compound, system, theory, remark, E(pre-reaction complex) − E(empty glass) − E(free molecule) [eV]
GeSe₂ glass, "reaction Se-Se + HCl → Se-Cl + H-Se of one molecule with one Se-Se bond, at one 2.35 Å bond picked as typical, with the attacked Se bonded to 1 Se and 1 Ge, and the leaving Se to 1 Se and 1 Ge at an angle of 99° to the bond", r2SCAN+rVV10, not checked against measurements; a learned potential made the glass, -0.45